α-quartz SiO2, point defect Be_Si, q = -1, S = 1/2, approximately C1 symmetry
functional: r2SCAN on HSE06 geometries
total net spin on beryllium atoms: -0.01 electrons
total net spin on oxygen atoms: 1.00 electrons
total net spin on silicon atoms: 0.01 electrons